DFT results

| Crystal | Symmetry | System | Functional | Remark | Result |
|---|---|---|---|---|---|
| NiCo4Ge2 | R-3m | (0001)-plane biaxial strain: +0.75% | r²SCAN | - | mean density of states in a window of roughly ±0.2 eV centred on EF 0.543 states/eV per atom; spin polarization P close to the Fermi level 6.63 %; highest spin moment of any atom 1.329 μ_B |
| FeIr2Ga3 | P4/mmm | - | LDA | - | V/N 12.8 Å³/atom |
| Tl2CdPbS4 | P4/nbm | - | HSE | doubtful: it includes the strain energy of another functional's geometry | enthalpy of formation -0.33 eV atom⁻¹ |
| Lu3Sc3P2As3Sb | Cm | - | PET-MAD-S 1.6 (machine-learned potential) | - | B0 85 GPa |